Computed values

compound  symmetry  theory  density (RPA) [g/cc]
cubic Ba<sub>2</sub>ZrSnO<sub>6</sub>  #225  derived from the RPA on the volume (on PBEsol's orbitals)  6.71
cubic Ba<sub>2</sub>ZrGeO<sub>6</sub>  #225  derived from the RPA on the volume (on PBEsol's orbitals)  6.73